Simulation summary

- AsCaIZn (No. 166), +1.8% shear deformation between [1-100] and [0001]: SOGGA calculated lowest direct band-gap energy E_dir 0.617 eV
- Bi2GeO5 (No. 36), +1% (100) biaxial strain: DFT-PBEsol calculated lowest direct band-gap energy E_dir 2.422 eV [lab value: Bi2GeO5 (orthorhombic, Cmc21): optical gap 3.35 eV (powder, nanostructure, from absorption edge near 370 nm, nanosheet microflowers, UV-vis diffuse reflectance)]
- C20H17ClN2O4 (P1), at 2 GPa: MGGAC calculated lowest direct band-gap energy E_dir 3.658 eV
- Ag2S3 (No. 43): HSEsol calculated lowest direct band-gap energy E_dir 1.959 eV
- BrI3Mg4Se2 (No. 8): HISS calculated lowest direct band-gap energy E_dir 3.882 eV, harmonic average of the effective mass of holes over crystal directions 0.565 mₑ
- Cd5Sn2S7 (C2/m), at 2 GPa: DFT-HSE06 calculated lowest direct band-gap energy E_dir 1.299 eV
- AlGaO8Sb2 (No. 8): DFT-HSE06 calculated lowest direct band-gap energy E_dir 3.809 eV
- CH3Cl3Sn (No. 62), at 2 GPa: rVV10 calculated lowest direct band-gap energy E_dir 3.127 eV
- As2CaO8Ti (No. 12): DFT-PBEsol calculated lowest direct band-gap energy E_dir 1.938 eV
- KSbF6 (Fm-3m): r²SCAN+SOC calculated lowest direct band-gap energy E_dir 6.454 eV
- Ca3HfO8Sr3 (No. 12), +2% strain along the [001] axis, no transverse cell relaxation: mBJ calculated lowest direct band-gap energy E_dir 5.510 eV
- YF3 (Pmmn): DFT-PBEsol calculated lowest direct band-gap energy E_dir 6.918 eV
- C5H4N2O3S2 (P-1), at 0.5 GPa: HSE12s calculated lowest direct band-gap energy E_dir 3.247 eV
- HgZn4S2Te3 (Cm), -1.5% biaxial strain in the (001) plane: DFT (LDA) calculated lowest direct band-gap energy E_dir 0.388 eV
- CdTe2Zn (No. 115): PBEsol+SOC calculated lowest direct band-gap energy E_dir 0.394 eV
- TlSe-type InGaTe2 (I4/mcm), +2% uniaxial strain along [100]: DFT-HSE06 calculated lowest direct band-gap energy E_dir 0.287 eV